The (100) surface of TiVO4 (space group I-4m2) (7.5 Å film) was studied in PBEsol, where its magnetic moment equals 0.1 μB/atom.
Within PBEsol, LiAgSe (space group P21) is found to have a volume of 18 Å³/atom.
Within PBEsol, a neutral tellurium vacancy (site 2 of 4) in Cd3SeTe2 (space group P3m1) (36-atom simulation cell) is found to have a mean outward shift of the defect site's first shell of neighbours of -0.612 Å and a largest shift of a host atom of 1.053 Å.
Within r2SCAN, CdHg2Zn3Se3Te3 (space group P31m) is found to have a volume of 29 Å³/atom.
Within PBEsol, the (100) surface plane of Al3As2Bi (space group I-4m2) (slab thickness = 4.2 Å) is found to have an electron affinity of 3.6 eV.
Within EAM (force field), the (110) surface of TaW3 (space group Fm-3m) (9.0 Å film) is found to have a surface energy of 2.4 J/m2.
A neutral O vacancy (site 8 of 8) in HfTi2VO8 (space group Pm) (24-atom cell, from the pure elements) was studied in PBEsol, where its formation energy equals 5.9 eV.
Within PBE, a neutral oxygen vacancy (site 3 of 8) in ordered Sn0.125Ge0.125Si0.75O2 (space group C2) (24-atom simulation cell) is found to have a theoretical widest gap near the Fermi level of 4.040 eV and a theoretical gap between filled and empty levels of 4.040 eV.
Within PBE+U+D3(BJ)-ATM, ordered Hf0.5Ti0.5Sn0.5Si0.5O4 (space group I-4m2) (remark: doubtful: the cell and its end members may not have kept one structure) is found to have an energy of mixing from Hf2SnSiO8 and Ti2SnSiO8 in the I-4m2 structure of -18.17 meV/atom.
Within PBEsol, TiSi3C4 (space group P3m1) is found to have a formation energy of -0.2 eV/atom.
Within HSE06@PBE, the (110) surface plane of ordered Cd0.5Zn0.5Te (space group I-42d) (slab thickness = 6.7 Å) is found to have a theoretical smallest direct gap of 2.413 eV.
Within PBEsol, substitutional zinc on the aluminum site (site 1 of 3) in ordered Al1.5Ga0.5O3 (space group Cm) (substitution level 1/9) is found to have a net spin moment of the cell of 1 μB and a largest spin moment on one atom of 0.121 μB.